- TiTaNbC3 in P3m1: PET-OMat-S (machine-learned potential) C44 196.4 GPa, highest phonon frequency at q = 0 for the cell used in the calculation 632.8 1/cm
- hexagonal TaNb$_{5}$C$_{6}$ in P$\bar{6}$2m, No. 189: SevenNet-0 (machine-learned potential) C44 104.9 GPa, highest phonon frequency at q = 0 for the cell used in the calculation 635.8 1/cm, Poisson's ratio (Voigt–Reuss–Hill average) 0.368, longitudinal wave velocity of the polycrystalline aggregate 6.889 km/s, aggregate shear-wave velocity V$_{S}$ 3.146 km/s, elastic Debye temperature θ$_{D}$ 469.4 K
- tetragonal NiAgCu$_{2}$ in I4/mmm, No. 139: SevenNet-0 (machine-learned potential) C44 45.83 GPa
- TaNbC2 in P-6m2: MACE-MPA-0 (machine-learned potential) C44 108.4 GPa
- trigonal GeSSe in P3m1, No. 156: PET-MAD-S 1.6+D3(BJ) (machine-learned potential) C44 8.42 GPa, highest phonon frequency at q = 0 for the cell used in the calculation 362.0 1/cm, Poisson's ratio (Voigt–Reuss–Hill average) 0.287
- rhombohedral TaMoW$_{6}$ in R$\bar{3}$m, No. 166, (1,1) superlattice: EAM (force field) C44 138.2 GPa, Poisson's ratio (Voigt–Reuss–Hill average) 0.290, longitudinal wave velocity of the polycrystalline aggregate 5.157 km/s, aggregate shear-wave velocity V$_{S}$ 2.807 km/s, elastic Debye temperature θ$_{D}$ 369.5 K
- trigonal Ga$_{2}$AlInN$_{2}$As$_{2}$ in P3m1, No. 156, (1,1) superlattice: PET-OMat-S (machine-learned potential) C44 32.04 GPa
- hexagonal BaAgAs in P6$_{3}$/mmc, No. 194: DFT-PBE C44 25.08 GPa, Poisson's ratio (Voigt–Reuss–Hill average) 0.231, longitudinal wave velocity of the polycrystalline aggregate 3.676 km/s, aggregate shear-wave velocity V$_{S}$ 2.175 km/s, elastic Debye temperature θ$_{D}$ 233.8 K
- rhombohedral Na$_{2}$TaNbO$_{6}$ in R3, No. 146: MACE-MPA-0 (machine-learned potential) C44 47.41 GPa, highest phonon frequency at q = 0 for the cell used in the calculation 906.0 1/cm, Poisson's ratio (Voigt–Reuss–Hill average) 0.278, longitudinal wave velocity of the polycrystalline aggregate 5.805 km/s, aggregate shear-wave velocity V$_{S}$ 3.219 km/s, elastic Debye temperature θ$_{D}$ 461.1 K
- trigonal FeCoPd in P3m1, No. 156: EAM (force field) C44 47.03 GPa, highest phonon frequency at q = 0 for the cell used in the calculation 260.3 1/cm
- trigonal AgAuNi$_{2}$Pd$_{2}$Sn$_{2}$ in P3m1, No. 156, (1,1) superlattice: PET-OMat-S (machine-learned potential) C44 21.18 GPa
- rhombohedral HfSnCO in R3m, No. 160: SevenNet-0 (machine-learned potential) C44 9.07 GPa, highest phonon frequency at q = 0 for the cell used in the calculation 542.3 1/cm, Poisson's ratio (Voigt–Reuss–Hill average) 0.320